DFT results

According to DFT-r2SCAN, a (101) slab of defect stannite zinc thiogallate (film 14.0 angstroms in thickness) has a mean distance to the nearest neighbour of 2.247 Å, a distance between the film's outermost nuclei of 13.16 Å and a shortest distance between two atoms of 2.139 Å. At the LAK level, a (010) slab of monoclinic hafnium oxide (film 10.3 angstroms in thickness) (remark: doubtful: it includes the strain energy of another functional's geometry) shows a surface energy of 2.95 J/m2. At the r2SCAN+D3(BJ) level, a Bi(W) center in WMoS3Se (No. 156) (sublattice concentration 1/4) shows a lattice constant a of 3.311 Å, a lattice constant c of 12.35 Å, a mean distance from the doped site to its 6 nearest neighbours of 2.624 Å and a change in volume per atom of 5.471 %. According to DFT (LDA), a (110) slab of zinc-blende gallium nitride (No. 216) (film 8.0 angstroms in thickness) has an ionization energy of 5.97 eV. Experimentally, GaN (P63mc) has an ionisation energy of 7.5 eV (p-type; sum of electron affinity and band gap). At the DFT-r2SCAN level, Cu2NiSn (No. 63) shows a density of states within about 0.2 eV of the Fermi level of 0.439 states/eV per atom. According to DFT-PBE, a (11-20) slab of CdHgSTe (No. 160) (film 8.7 angstroms in thickness) (remark: doubtful: it includes the strain energy of another functional's geometry) has a surface energy of 0.09 J/m2. According to rev-vdW-DF2, a 2D sheet of MnNi2Cl6 (No. 12) (1-layer) has a cleavage energy of 0.23 J/m2. According to MACE-MPA-0 (machine-learned potential), CaCdBi4O12 (No. 6) has a volume of 15.0 Å³/atom. At the BLYP level, a (11-20) slab of CuPt-ordered GaAlAs2 (film 16.0 angstroms in thickness) (remark: doubtful: it includes the strain energy of another functional's geometry) shows a surface energy of 0.55 J/m2. At the DFT-PBEsol level, a (010) slab of Ga2InP2As (No. 44) (film 18.0 angstroms in thickness) shows an electron affinity of 4.47 eV. According to r2SCAN+D4, a V(Ga)^× center (site 1 of 2) in Ga2AlAs3 (No. 4) (24 atoms/cell) has a calculated widest gap near the Fermi level of 1.072 eV and a calculated gap between filled and empty levels of 0.000 eV. According to revPBE, a (10-10) slab of WAl5 (No. 182) (film 12.8 angstroms in thickness) has a work function of 3.83 eV.